Relaxed structures from a DFT study of an O vacancy near the interface of monoclinic ZrO2(001) on amorphous SiO2

They can include metastable forms and reference structures, such as a clean host or a free molecule. Learned potentials proposed many of the starting structures, and made any amorphous part.

A periodic cell (O355Si78Zr100), relaxed in HSE06:
533
Lattice="11.6852 11.6515 0 -11.4247 11.6515 0 0 0 26.6745" pbc="T T T"
O -0.938 1.844 0.136
O 0.555 4.129 0.083
O 2.892 8.714 0.131
O -3.52 8.931 0.129
O 8.08 8.852 0.109
O -8.05 11.435 0.112
O 3.439 11.431 0.08
O 3.039 20.38 0.129
O 1.178 6.816 0.229
O -0.852 13.572 0.198
O 0.715 15.809 0.173
O 6.341 15.839 0.346
O 1.365 18.465 0.282
O -5.16 15.857 0.37
O -1.829 5.354 0.549
O 0.594 9.393 0.528
O -8.613 13.963 0.542
O 0.735 21.037 0.524
Zr 5.768 11.491 0.633
O 7.641 11.943 0.618
O 2.931 13.957 0.573
O -1.701 16.981 0.592
Zr -5.786 11.502 0.688
O -3.903 11.941 0.67
O -6.069 7.094 0.812
O 5.475 7.101 0.827
Zr 3.552 6.84 1.034
Zr -1.465 9.09 0.999
Zr 3.693 18.485 1.013
Zr -1.315 20.694 0.977
Zr 0.815 2.258 1.267
Zr -3.735 4.518 1.268
Zr 0.93 13.924 1.299
Zr -3.566 16.167 1.319
Zr 9.334 12.438 1.422
Zr -6.622 14.883 1.437
Zr 4.899 14.867 1.429
Zr -2.222 12.451 1.463
Zr 0.139 5.645 1.61
Zr -9.106 10.194 1.585
Zr 2.431 10.2 1.58
Zr -4.676 8.061 1.695
Zr 6.876 8.065 1.701
Zr 0.289 17.294 1.682
O 3.69 4.937 1.813
O -10.202 11.981 1.814
O 1.329 11.98 1.815
O 8.517 14.361 1.833
O 3.801 16.591 1.815
O -5.632 9.821 1.914
O 5.929 9.835 1.895
O -3.043 14.355 1.895
O -0.819 7.426 2.042
O -0.682 19.073 2.064
O 10.203 10.78 2.415
O -5.915 13.131 2.404
O 5.635 13.122 2.376
O -3.754 6.219 2.487
O -1.354 10.787 2.451
O -3.625 17.878 2.516
O 0.916 3.823 2.577
O -8.24 8.451 2.612
O 3.314 8.459 2.61
O 1.05 15.468 2.638
O 8.705 8.732 2.745
O -0.632 1.759 2.774
O 1.745 6.33 2.827
O -2.852 8.733 2.751
O -7.65 11.054 2.824
O 3.893 11.056 2.814
O -0.502 13.412 2.811
O -5.061 15.696 2.892
O 6.5 15.695 2.867
O 1.87 17.975 2.877
O -1.133 5.173 3.259
O 1.259 9.828 3.299
O -3.227 12.215 3.338
O 8.33 12.215 3.293
O -7.862 14.531 3.266
O 3.702 14.533 3.279
O -1.009 16.824 3.295
O 1.395 21.48 3.296
O -5.613 7.654 3.524
O 5.937 7.663 3.525
Zr 2.658 4.66 3.741
Zr -1.97 7.038 3.748
Zr -11.197 11.662 3.692
Zr 0.358 11.661 3.71
Zr 7.345 13.968 3.724
Zr -6.662 9.436 3.788
Zr 4.886 9.444 3.779
Zr -4.209 13.969 3.756
Zr 2.796 16.31 3.769
Zr -1.85 18.696 3.766
Zr -2.807 10.392 4.134
Zr 8.749 10.398 4.11
Zr -7.416 12.725 4.058
Zr 4.14 12.721 4.052
Zr -0.604 3.393 4.187
Zr -5.173 5.749 4.202
Zr 1.794 8.015 4.161
Zr -0.47 15.04 4.226
Zr -5.051 17.405 4.213
Zr 1.928 19.673 4.172
O -2.616 3.059 4.543
O 4.371 5.433 4.523
O -4.828 10.108 4.508
O 6.727 10.116 4.491
O -9.465 12.444 4.451
O 2.091 12.449 4.455
O 4.512 17.081 4.53
O -0.223 7.616 4.606
O -2.484 14.713 4.574
O -0.091 19.269 4.616
O 1.308 3.677 5.138
O -3.276 5.991 5.149
O -0.928 10.658 5.088
O 10.623 10.659 5.067
O -5.529 12.99 5.078
O 6.032 12.994 5.055
O -7.884 8.333 5.201
O 3.668 8.335 5.193
O 1.447 15.329 5.175
O -3.15 17.645 5.167
O -0.295 1.482 5.379
O 2.102 6.125 5.448
O -2.5 8.45 5.419
O -7.114 10.809 5.393
O 4.441 10.811 5.384
O -0.16 13.133 5.402
O -4.747 15.46 5.447
O 6.811 15.46 5.431
O -2.374 20.104 5.416
O 2.244 17.776 5.469
O 1.378 9.058 5.949
O 8.353 11.417 5.942
O -7.805 13.732 5.938
O 3.758 13.723 5.943
O -0.975 4.433 5.989
O -3.202 11.407 5.969
O -0.841 16.083 6.019
O 1.509 20.716 5.953
O -5.541 6.662 6.088
O 6.004 6.664 6.091
Zr 1.611 1.75 6.332
Zr -5.208 11.05 6.346
Zr 6.35 11.05 6.332
Zr 1.749 13.401 6.346
Zr -3.001 4.089 6.392
Zr 3.965 6.409 6.425
Zr -0.602 8.685 6.394
Zr -2.872 15.74 6.411
Zr 4.106 18.061 6.432
Zr -0.472 20.336 6.394
Zr 10.112 12.076 6.736
Zr 5.492 14.427 6.746
Zr 0.779 5.106 6.82
Zr -3.788 7.41 6.828
Zr -8.413 9.74 6.785
Zr 3.139 9.737 6.781
Zr -1.442 12.074 6.754
Zr -6.069 14.426 6.755
Zr 0.919 16.759 6.84
Zr -3.66 19.061 6.832
O 6.793 9.204 7.145
O -9.379 11.545 7.086
O 2.173 11.539 7.088
O 4.415 4.578 7.191
O -4.761 9.202 7.155
O -2.365 13.912 7.197
O 9.192 13.915 7.181
O 4.55 16.228 7.193
O -0.133 6.912 7.282
O 0.001 18.567 7.29
O -0.596 10.371 7.684
O -5.179 12.721 7.701
O 6.377 12.72 7.685
O -0.467 22.028 7.671
O 1.654 3.395 7.753
O -2.923 5.712 7.808
O -7.525 8.036 7.81
O 4.027 8.034 7.804
O 1.79 15.042 7.772
O -2.792 17.367 7.822
O 0.12 1.294 7.997
O -6.709 10.6 7.982
O 4.843 10.6 7.972
O 0.253 12.942 8.01
O -4.329 15.303 8.05
O 7.227 15.301 8.038
O 2.482 5.961 8.081
O -2.106 8.253 8.089
O 2.62 17.61 8.092
O -1.976 19.907 8.082
O 2.019 9.378 8.541
O 9.011 11.738 8.545
O 2.15 21.033 8.543
O -2.54 11.737 8.565
O -7.123 14.107 8.58
O 4.441 14.107 8.579
O -0.322 4.746 8.66
O -4.84 7.093 8.729
O 6.712 7.095 8.728
O -0.183 16.401 8.678
Zr -10.447 11.211 8.927
Zr 1.107 11.206 8.934
Zr 8.114 13.546 8.948
Zr 3.35 4.247 9.023
Zr -5.829 8.883 8.996
Zr 5.721 8.885 8.988
Zr -3.442 13.545 8.961
Zr 3.486 15.895 9.029
Zr -1.235 6.569 9.126
Zr -1.104 18.224 9.13
Zr -6.686 12.263 9.325
Zr 4.868 12.261 9.317
Zr 0.158 2.926 9.416
Zr -2.102 9.924 9.396
Zr 9.453 9.929 9.384
Zr 0.292 14.576 9.428
Zr -4.394 5.255 9.474
Zr 2.511 7.624 9.489
Zr -4.265 16.909 9.482
Zr 2.646 19.279 9.492
O -8.691 11.903 9.714
O 2.863 11.904 9.711
O -4.092 9.603 9.788
O 7.462 9.607 9.773
O -1.836 2.442 9.933
O -1.705 14.096 9.941
O -6.28 16.582 9.916
O 5.28 16.583 9.917
O 0.538 7.163 9.968
O 0.672 18.82 9.968
O -0.224 10.226 10.242
O -0.094 21.882 10.231
O -4.795 12.51 10.3
O 6.76 12.51 10.287
O 2.023 3.211 10.35
O -2.538 5.42 10.444
O -7.111 7.809 10.433
O 4.441 7.81 10.428
O 2.159 14.86 10.36
O -2.408 17.078 10.455
O 0.481 0.995 10.606
O -6.356 10.306 10.57
O 5.197 10.305 10.559
O 0.611 12.643 10.616
O -4.018 14.969 10.585
O 7.537 14.967 10.576
O 2.865 5.638 10.678
O 3 17.287 10.681
O -1.771 7.962 10.797
O -1.639 19.619 10.786
O 2.122 8.917 11.145
O -7.074 13.29 11.11
O 4.483 13.283 11.107
O 2.255 20.577 11.145
O -2.518 11.044 11.191
O 9.037 11.049 11.175
O -0.222 3.911 11.298
O -0.088 15.557 11.306
Zr -2.269 3.658 11.643
O -4.801 6.187 11.586
Zr -9.085 12.867 11.584
Zr 2.472 12.863 11.586
Zr -2.137 15.309 11.648
O -4.675 17.84 11.581
Zr 4.748 5.969 11.676
Zr -4.431 10.542 11.669
Zr 7.124 10.542 11.653
Zr 4.882 17.623 11.679
Zr 0.112 8.317 11.766
Zr -5.251 13.875 11.836
Zr 6.305 13.873 11.825
Zr 0.246 19.975 11.759
Zr -7.683 9.549 11.938
Zr 3.873 9.54 11.931
Zr -0.722 11.629 11.892
Zr 10.831 11.634 11.88
Zr 1.565 4.63 12.075
Zr 1.704 16.279 12.075
O -3.957 8.837 12.441
O 7.601 8.838 12.423
O -8.507 11.237 12.383
O 3.047 11.226 12.376
Zr -3.081 7.099 12.464
O -6.387 15.529 12.548
O 5.166 15.524 12.541
Zr -2.949 18.751 12.453
O 1.472 6.933 12.611
O 1.606 18.593 12.608
O -0.473 9.913 12.742
O -0.344 21.572 12.733
O 2.569 2.917 12.906
O -4.18 12.344 12.936
O 7.375 12.341 12.925
O -1.733 13.299 12.891
O 9.819 13.301 12.88
O 2.701 14.563 12.91
O -7.539 7.788 13.046
O 4.012 7.781 13.044
O -6.061 10.616 13.142
O 5.501 10.608 13.126
O -3.75 14.746 13.092
O 7.8 14.743 13.087
O -1.992 16.632 13.148
O -2.122 4.973 13.151
O -10.747 12.274 13.22
O 0.814 12.265 13.228
O -0.857 18.772 13.235
O 3.306 5.451 13.312
O -0.99 7.114 13.253
O 3.44 17.109 13.313
Si 2.729 6.94 13.623
O 4.925 13.252 13.649
Si -7.397 14.774 13.595
Si 4.164 14.763 13.591
Si 2.862 18.598 13.621
O 0.474 4.828 13.684
O -6.633 13.263 13.655
Si -3.137 13.373 13.707
Si 8.416 13.37 13.698
O 0.609 16.487 13.678
Si -0.883 5.62 13.992
Si -0.746 17.282 13.976
O 1.59 9.868 14.311
Si -6.38 11.717 14.284
Si 5.183 11.704 14.271
O 1.719 21.534 14.307
O -3.41 6.994 14.447
O -3.275 18.663 14.438
Si -10.743 11.341 14.527
Si 0.82 11.33 14.534
O 2.306 7.452 15.102
O -0.681 11.054 15.129
O 3.931 11.144 15.082
O 10.864 11.062 15.12
O -7.632 11.171 15.105
O -7.476 15.227 15.1
O 4.092 15.222 15.092
O 2.436 19.116 15.099
O 8.328 13.342 15.322
O -3.229 13.352 15.331
O -5.29 11.913 15.446
O 6.268 11.899 15.438
O -1.042 5.405 15.593
Si 1.638 8.849 15.586
O -0.904 17.077 15.574
Si 1.762 20.511 15.578
O -2.471 9.128 15.667
O 9.071 9.146 15.68
O -9.937 12.005 15.786
O 1.637 11.992 15.787
Si -3.235 7.696 15.874
Si -3.109 19.359 15.869
O 0.228 20.369 16.044
O 0.108 8.713 16.066
Si -1.092 9.819 16.106
Si -0.965 21.481 16.103
Si -8.645 11.193 16.344
Si 2.933 11.177 16.332
Si -4.534 13.047 16.296
Si 7.026 13.03 16.29
O -4.681 7.915 16.535
O 6.865 7.919 16.527
O -5.432 14.394 16.528
O 6.129 14.376 16.527
Si -6.826 15.242 16.564
Si 4.741 15.234 16.557
O 2.524 9.639 16.7
O -9.049 9.651 16.7
O 4.745 5.155 16.925
O 4.897 16.798 16.911
O -2.31 18.538 17.044
Si -1.204 5.85 17.137
O -2.441 6.88 17.054
Si -1.064 17.518 17.114
O -7.934 14.585 17.527
O 3.624 14.581 17.514
O 0.147 6.58 17.642
O -1.223 10.393 17.592
O 10.356 10.399 17.594
O -8.028 11.94 17.622
O 3.579 11.931 17.591
O 0.283 18.252 17.624
O -6.92 7.736 17.697
O 4.635 7.732 17.723
O -4.207 12.411 17.744
O 7.36 12.389 17.734
Si -5.423 8.368 17.877
Si 6.138 8.351 17.886
Si 4.196 6.196 18.044
O 6.357 9.941 18.011
O -5.201 9.959 17.973
Si 4.343 17.848 18.019
O -1.278 16.318 18.224
O 2.757 17.744 18.217
O -1.437 4.674 18.271
O 2.612 6.094 18.256
Si -8.358 13.317 18.414
Si 3.218 13.298 18.388
O 1.648 13.271 18.727
O 1.499 1.683 18.767
Si -4.482 11.169 18.776
Si 7.088 11.162 18.785
Si 1.317 18.086 18.845
Si 1.167 6.428 18.878
Si -1.428 10.693 19.15
Si 10.145 10.694 19.153
O 6.694 7.709 19.28
O -4.895 7.759 19.296
O 4.943 5.735 19.396
O -3.031 10.799 19.418
O 8.541 10.79 19.42
O 5.09 17.394 19.373
O -0.631 12.046 19.512
O 10.926 12.055 19.519
O 1.242 7.786 19.731
O -7.428 13.374 19.716
O 4.137 13.37 19.696
Si -0.605 16.029 19.7
O 1.399 19.441 19.702
Si -0.776 4.395 19.759
O 0.604 5.245 19.826
O 0.764 16.893 19.786
Si 0.38 1.47 19.922
O -5.55 11.505 19.94
Si 0.53 13.096 19.887
O -0.751 9.511 20.031
O 6.038 11.529 19.956
O -0.235 14.5 20.008
O -0.599 21.163 20.034
O -0.411 2.861 20.074
Si 6.173 6.449 20.146
Si -5.419 6.501 20.166
O -4.038 17.061 20.316
O -4.182 5.508 20.403
O -9.728 10.192 20.522
O 1.816 10.191 20.52
Si 0.69 9.015 20.592
Si 0.844 20.656 20.58
Si -6.59 12.449 20.73
Si 4.973 12.461 20.725
O -1.598 16.451 20.905
O -1.765 4.842 20.966
O 1.323 12.629 21.243
O -10.246 12.626 21.266
Si -3.06 16.633 21.526
Si -3.222 5.034 21.61
O 5.584 6.849 21.609
O -6.085 6.903 21.597
Si -9.337 11.314 21.639
Si 2.227 11.317 21.627
O -7.737 11.64 21.582
O 3.828 11.638 21.564
O -5.615 13.404 21.578
O 5.912 13.444 21.583
O -6.156 15.895 22.111
O 5.353 15.949 22.092
O 0.692 20.217 22.139
O 0.519 8.612 22.156
O -3.647 15.239 22.174
O 7.859 15.278 22.209
Si -5.153 14.669 22.443
Si 6.345 14.722 22.444
O -3.034 17.858 22.608
Si 5.156 5.745 22.715
O -3.229 6.211 22.749
Si 5.169 17.444 22.696
O -9.785 10.679 23.085
O 1.788 10.699 23.08
O 3.665 17.549 23.223
O 3.673 5.911 23.276
Si 0.782 9.466 23.504
Si 0.928 21.065 23.496
O -5.522 5.955 23.963
O -5.33 14.141 23.973
O 6.131 14.215 23.975
O -5.232 17.504 23.954
Si -3.809 18.248 23.992
Si -4.091 6.673 24.06
O -0.607 10.035 24.076
O -0.492 21.569 24.057
O 7.338 8.153 24.324
O -4.299 8.253 24.319
O 1.752 4.728 24.449
O 10.376 12.358 24.434
O -0.181 3.006 24.51
O -1.225 12.469 24.48
O 1.68 16.611 24.508
O -3.128 10.515 24.583
O 8.42 10.453 24.554
O -0.232 14.863 24.62
Si 3.267 5.208 24.683
O 1.351 8.511 24.678
O -7.85 13.115 24.683
O 3.634 13.105 24.669
Si 3.261 16.91 24.665
O 1.509 20.124 24.679
O -0.735 5.529 24.846
Si -1.621 10.947 24.917
Si 9.934 10.858 24.884
Si -6.571 14.108 24.989
Si 4.878 14.14 24.971
O -7.227 15.575 25.04
O 4.129 15.568 24.994
Si 0.366 4.394 25.148
O -2.912 17.59 25.165
Si -0.334 1.627 25.294
Si 7.435 9.424 25.343
Si -0.283 13.43 25.336
Si 0.329 16.254 25.297
O -3.314 6.078 25.358
Si -4.145 9.506 25.357
O -10.26 12.731 25.746
Si -1.775 6.255 25.849
O 6.098 10.211 25.774
O -5.48 10.298 25.776
O 1.232 12.874 25.753
Si -1.437 17.77 25.828
O 3.617 17.912 25.828
O 3.469 6.227 25.864
O -1.333 7.768 26.092
Si -8.627 12.763 26.067
Si 2.872 12.783 26.068
O -1.077 19.321 26.07
Si 1.396 8.299 26.276
Si 1.543 19.939 26.285
O 5.346 13.527 26.419
O 10.057 10.835 26.503
O -1.486 10.896 26.535
O -6.143 13.521 26.454
